First-principles data

Formula	Space group	System	Functional	Remark	Result
Hf20Ag3Sn12Ge	P-31m, trigonal	-	DFT-r2SCAN	-	density ρ 11.92 g/cm3; energy relative to the most stable decomposition products 13 meV per atom; atomization energy per atom 5.42 eV per atom; N(E_F) 0.61 per eV per atom
Ba4BiS2	Cmcm, orthorhombic	(001)-oriented surface	DFT (LDA)	-	work function φ 2.81 eV
Zr4Ru7Ge6	Im-3m, cubic	(111)-oriented surface	RPBE	-	RPBE molecular adsorption energy of N2 -0.56 eV
Sc5Sb4Se	R-3m, rhombohedral	-	DFT-r2SCAN	-	Wulff-shape surface energy Σγ_hkl A_hkl/ΣA_hkl 0.53 J/m²; Wulff area fraction of the main facet family 100 %; Wulff shape flatness 1; particle elongation (Gibbs–Wulff construction) 1; Wulff crystal sphericity 0.81; E_f of a 5 nm nanoparticle -1.134 eV per atom
Sr16FeSc7W8O48	P-1, triclinic	-	r2SCAN+U	-	ΔE_f -3.12 eV per atom
Y8As4S3	C2/m, monoclinic	-	DFT-r2SCAN	-	total magnetic moment per atom 0.00 μB/atom
Mn3Zn11	Immm, orthorhombic	(010)-oriented surface	DFT-r2SCAN	on the first side of (010), next to Zn	r²SCAN co-adsorption energy of adjacent H2O fragments -0.79 eV
LiCrGeO4	Imma	-	r2SCAN+U+rVV10	-	largest local moment 2.43 μ_B; net magnetization 0.00 T; energy by which FM order is favored over the best competing order -14 meV per magnetic atom